1. H-terminated diamond (111) covered by VIr3: r2SCAN meta-GGA areal energy density of the interface 0.66 J/m2
2. hexagonal YCu5 (0001) deposited on orthorhombic RuP2 (010): r²SCAN+rVV10 shortest nearest-neighbour distance across the interface 2.29 angstrom, interface dipole (ID) -1.07 eV
3. Imma MgB7(010) on Pnma Na2S5(110): r²SCAN+rVV10 separation work 2.58 J/m2, shortest nearest-neighbour distance across the interface 1.86 angstrom, interface dipole (ID) 0.09 eV
4. Pnma YAlO3(001) on Im-3m Mo(110): r²SCAN+rVV10 (remark: this method missed its lab check) film electronic permittivity (out-of-plane) 3.94